Calculated properties

| compound | symmetry | case | theory | remark | result |
|---|---|---|---|---|---|
| CaSnO₃ (calcium tin oxide) | R3̄ | Co_Sn defect, 1 in 8 | r2SCAN | - | substitutional energy 3.7 eV |
| Bi₄Sb₂Se₃Te₆ | P3m1 | neutral V_Bi defect (site 1 of 4), 45-atom cell | DD-RSH-CAM | - | calculated largest energy gap near the Fermi level 0.339 eV; calculated E_gap (HOMO-LUMO) 0.000 eV |
| InSn3 | P63/mmc | - | PBEsol | - | atomic volume 26 Å3/atom |
| Pd₃Au₁₂In intermetallic | P4/mmm | Zn_Pd defect (site 1 of 2), 1 in 6 | PBEsol+DMFT | - | maximum PM-phase persistent d-shell moment 0.016 μ_B; maximum equal-time d-shell moment 0.596 μ_B |
| Cd₂Rb₂SSe₂(110) | C2/m | 12.2 Å film | r2SCAN | - | IP 4.2 eV |
| Mg₂Y₂Cu intermetallic | Ibam | - | PET-OMat-S (machine-learned potential) | - | modulus of rigidity (Hill average) 16.21 GPa; aggregate Young's modulus Y (VRH) 43.23 GPa; Hill-averaged Poisson ratio 0.334; polycrystalline longitudinal elastic wave velocity vl 4.032 km/s; S-wave velocity of the polycrystalline material 2.015 km/s; Debye temperature derived from elastic moduli 232.9 K |
| Ba₂Ga₃Si (barium gallium silicide) | Fmmm | - | LDA | - | near-Fermi-level density of states (DOS, window half-width ≈ 0.4 eV) 0.521 states/eV per atom |
| WTe2 | P-6m2 | sheet, 2 layers | HSE06 | - | IP 5.0 eV |
| Hf₂Ge (hafnium germanide) | I4/mcm | Au_Ge defect, 1 in 8 | HSE06 | doubtful: it includes the strain energy of another functional's geometry | substitutional energy 1.8 eV |
| Ti5Sn2 | C2/m | V substituting for Ti (site 1 of 3), 1 in 20 | r2SCAN | - | substitutional energy -0.3 eV |
| TaNb₂Cd₂ intermetallic | I4/mmm | - | PBEsol | - | near-Fermi-level density of states (DOS, window half-width ≈ 0.4 eV) 0.654 states/eV per atom; E_mix (ref. Ta₃Cd₂ and Nb₃Cd₂, both I4/mmm) -5.344 meV/atom |
| Hf3Ti2S2Se8 | C2/m | neutral S-on-Se antisite (site 3 of 4), 45-atom cell | BEEF-vdW | - | calculated E_gap (HOMO-LUMO) 0.078 eV |
| Sr2CdAs2 | Cmc21 | neutral As vacancy (8-fold site), 30-atom cell | r2SCAN | - | net spin magnetization integrated over the cell 1 μ_B; largest single-site spin moment (m_max) 0.107 μ_B |
| ordered Sn₀.₇₅Si₀.₂₅Se₂ | C222 | - | MACE-MPA-0 (machine-learned potential) | - | atomic volume 27 Å3/atom |
| Ag₅Al intermetallic | Cmmm | - | AM05 | - | near-Fermi-level density of states (DOS, window half-width ≈ 0.4 eV) 0.298 states/eV per atom |
| Ru₃PtNi₃Ge₄ (ruthenium platinum nickel germanide) | P3m1 | neutral Oᵢ defect, 33-atom cell | PBEsol | - | near-Fermi-level density of states (DOS, window half-width ≈ 0.4 eV) 0.659 states/eV per atom |
| YZrAs | P4/nmm | (100) surface, 4.1 Å film | AM05 | - | workfunction 2.4 eV |
| CaTl₂Br₄ (calcium thallium bromide) | C2/m | (001) face, 15.8 Å film | r2SCAN+SOC | doubtful: it includes the strain energy of another functional's geometry | specific surface energy 0.1 J/m² |
| GeBiTe₃ | P2₁/m | - | MS-B86bl | doubtful: it includes the strain energy of another functional's geometry | ΔHf -0.1 eV atom⁻¹ |
| Ti3W | Cmcm | (001) surface, 8.8 Å film | HSE06 | - | workfunction 4.3 eV |
| ordered Ba₀.₅Sr₁.₅Zn(110) | C2/m | 4.3 Å film | r2SCAN | - | specific surface energy 0.5 J/m² |
| RuNi₂Cu intermetallic | R3m | (112̄0) face, 5.1 Å film | BLYP | - | workfunction 3.9 eV |
| NpSi₂ (neptunium silicide) | C2/c | Ca_Np defect, 1 in 8 | LDA | doubtful: it includes the strain energy of another functional's geometry | substitutional energy -0.7 eV |
| Pt₂CoCu₄ intermetallic | C2/m | - | PET-OMat-S (machine-learned potential) | - | atomic volume 13 Å3/atom |